Computed values

We ran PET-OMat-S (machine-learned potential) on Cu on the Co site in CoAg2Al2 (space group #160) (on 1 of 7 sublattice sites) and found that its substitution energy E_sub is -0.39 eV.
We ran optB88-vdW on the neutral C self-interstitial in Ti2WTa2C5 (space group #160) (40-atom supercell) and found that its electronic density of states near the Fermi level (within about 0.4 eV) is 0.266 states/eV per atom.
When a (11-20)-oriented ordered Mg0.4Zn0.6Se0.4Te0.6 surface (space group #160) (slab thickness = 4.3 Å) is calculated with GGA-PBEsol, the E_vac − E_CBM is 3.31 eV.
We ran r²SCAN on BeHg2PbS4 (space group #111) (remark: doubtful: the cell and its end members may not have kept one structure) and found that its mixing energy relative to BeHg3S4 and BePb3S4 in the P-43m structure is 16.53 meV atom⁻¹.
When the neutral Pd self-interstitial in Zr3Pd3Zn2Al (space group #38) (27-atom supercell, referenced to the pure elements) is calculated with HSE (remark: doubtful: it includes the strain energy of another functional's geometry), the formation energy is 0.93 eV.
We ran r²SCAN on a (100)-oriented Zr2PtSi2 surface (space group #127) (slab thickness = 9.5 Å) and found that its γ_surf is 1.97 J/m^2.
We ran EAM (force field) on Pt3Ag5 (space group #65) and found that its incompressibility is 146 GPa.
We ran r2SCAN+D3(BJ) on a neutral missing As atom (site 2 of 3) in Ga4AlN2As3 (space group #160) (30-atom supercell) and found that its electronic density of states near the Fermi level (within about 0.4 eV) is 0.148 states/eV per atom.